Simulation summary

Al2BGaInP5 (Cm, #8) by PET-OMAD-S (machine-learned potential) → volume 19.1 Å³ per atom